* Sc$_{3}$Se$_{2}$S$_{2}$ (C2/m): PBEsol electronic DOS in a window of about ±0.2 eV centered on the Fermi energy 0.278 states/eV per atom
* Au$_{2}$InZn$_{3}$ (P$\bar{4}$m2), on the lattice of Au2InAl3: r2SCAN electronic DOS in a window of about ±0.2 eV centered on the Fermi energy 0.327 states/eV per atom, intraband plasma frequency ω$_{p}$ (isotropic average) 8.151 eV, ab-plane unscreened plasma frequency 8.206 eV, ħω_p,c 8.040 eV, directionally averaged resistivity–mean free path product 9.149 10⁻¹⁶ Ω m², ρλ perpendicular to the c-axis 8.995 10⁻¹⁶ Ω m²
* NbVW$_{2}$ (Cmmm): HSEsol electronic DOS in a window of about ±0.2 eV centered on the Fermi energy 0.570 states/eV per atom, ⟨v$_{F}$⟩ 6.262 10⁵ m/s
* Ti$_{3}$S$_{2}$Se$_{4}$ (P$\bar{3}$m1): r2SCAN+D3(BJ) electronic DOS in a window of about ±0.2 eV centered on the Fermi energy 0.235 states/eV per atom
* NbTi$_{2}$Mo (Fm$\bar{3}$m): r2SCAN electronic DOS in a window of about ±0.2 eV centered on the Fermi energy 1.803 states/eV per atom, ⟨v$_{F}$⟩ 4.011 10⁵ m/s, intraband plasma frequency ω$_{p}$ (isotropic average) 7.756 eV, directionally averaged resistivity–mean free path product 3.850 10⁻¹⁶ Ω m²
* PtPdSi$_{4}$ (P4/mmm): r2SCAN electronic DOS in a window of about ±0.2 eV centered on the Fermi energy 0.234 states/eV per atom
* BaAsSi (P$\bar{6}$m2): AM05 electronic DOS in a window of about ±0.2 eV centered on the Fermi energy 0.498 states/eV per atom, ⟨v$_{F}$⟩ 6.410 10⁵ m/s
* 1T-PtSe$_{2}$ (P$\bar{3}$m1), +2.25% shear strain between [11-20] and [0001]: optB88-vdW electronic DOS in a window of about ±0.2 eV centered on the Fermi energy 0.195 states/eV per atom, ⟨v$_{F}$⟩ 3.511 10⁵ m/s, strain energy 0.761 meV atom⁻¹, τ 0.475 GPa
* TaZr$_{2}$ (Cmmm), on the lattice of TaNb2: BLYP electronic DOS in a window of about ±0.2 eV centered on the Fermi energy 1.491 states/eV per atom
* Ti$_{2}$GeSi$_{2}$ (Immm), on the lattice of Ti2PtSi2: LAK electronic DOS in a window of about ±0.2 eV centered on the Fermi energy 0.653 states/eV per atom
* LiAgZnIn (F$\bar{4}$3m), on the lattice of PdAgZnIn: HSE06 electronic DOS in a window of about ±0.2 eV centered on the Fermi energy 0.209 states/eV per atom, ⟨v$_{F}$⟩ 14.58 10⁵ m/s
* Hf$_{2}$NbC$_{3}$ (P$\bar{3}$m1): PBEsol electronic DOS in a window of about ±0.2 eV centered on the Fermi energy 0.266 states/eV per atom, modulus of rigidity (Hill average) 205.4 GPa, Young's modulus E in the Hill approximation 492.8 GPa, elastic stiffness c11 539.7 GPa, elastic stiffness c12 130.8 GPa, elastic stiffness c13 150.3 GPa
* V$_{5}$Cr (P4/mmm), on the lattice of Ta5Cr: LDA (remark: doubtful) electronic DOS in a window of about ±0.2 eV centered on the Fermi energy 1.915 states/eV per atom, spin polarisation in the vicinity of the Fermi level -21.29 %, largest local magnetic moment (spin contribution) 2.250 Bohr magnetons
* Mo$_{2}$Si (P$\bar{3}$m1): MS2 electronic DOS in a window of about ±0.2 eV centered on the Fermi energy 0.636 states/eV per atom, ⟨v$_{F}$⟩ 5.590 10⁵ m/s
* Ir$_{4}$Ni (R$\bar{3}$m): LDA electronic DOS in a window of about ±0.2 eV centered on the Fermi energy 1.190 states/eV per atom
* SrZnGa (P6$_{3}$/mmc): HSE06 (remark: doubtful: it relaxed to a cell whose proportions differ from the given one's by over 8%) electronic DOS in a window of about ±0.2 eV centered on the Fermi energy 0.529 states/eV per atom, modulus of rigidity (Hill average) 28.97 GPa, Young's modulus E in the Hill approximation 69.43 GPa, elastic stiffness c11 98.82 GPa, elastic stiffness c12 18.20 GPa, elastic stiffness c13 24.97 GPa